Computed values

K4CrSe2Cl3 (P63/mmc) was studied in r2SCAN+rVV10, where its volume per atom equals 26.5 Å³/atom.

ThRh3B (Pm-3m) was studied in DFT (r2SCAN), where its volume per atom equals 15.4 Å³/atom.

Al₄GaZnFe₂ (Pnnm) was studied in DFT (r2SCAN), where its volume per atom equals 15.4 Å³/atom.

CdSi4P4Cl2 (P63mc) was studied in r2SCAN+rVV10, where its volume per atom equals 21.6 Å³/atom.

Within r2SCAN+rVV10, CsLiWS4 (I-4) is found to have a volume per atom of 31.1 Å³/atom.

Within r2SCAN+D4, LaO₂H (P2₁) is found to have a volume per atom of 13.2 Å³/atom.

Within r2SCAN+rVV10, K2Ni2Te2F (I4/mmm) is found to have a volume per atom of 23.3 Å³/atom.

Within r2SCAN+rVV10, Cu₃LiSe₃ (I4/mmm) is found to have a volume per atom of 18.9 Å³/atom.

Pb₆GdLi (Fm3̄m) was studied in DFT (r2SCAN), where its volume per atom equals 28.5 Å³/atom.

PdO2 (Pnnm) was studied in DFT (r2SCAN), where its volume per atom equals 10.4 Å³/atom.

KTcF6 (R-3) was studied in DFT (r2SCAN), where its volume per atom equals 14.6 Å³/atom.

BeZnO₂ (P4₁2₁2) was studied in DFT-PBE, where its volume per atom equals 9.6 Å³/atom.